{"formula": "OH-covered m-HfO₂(-111) (terminal hydroxyls: 2.3 nm⁻², bridging hydroxyls: 2.3 nm⁻²)", "case": "MoO2Cl2 adsorbed on a full inhibitor layer of butanethiol (bound by BuSH + OH* → C4H9S* + H2O; 3.8 per nm²), cell footprint 1.31 nm²", "xc": "ωB97M-V//r2SCAN+rVV10", "remark": "not checked against measurements", "molecular ΔE_ads (negative for binding) [eV]": -1.26}